DFT results

## monoclinic In$_2$Te$_3$ (Cc)
r2SCAN+rVV10 results
mean electron mass: 0.15 m_e
experimental value: In2Te3 (F-43m): electron mass = 0.7 m_e (300 K)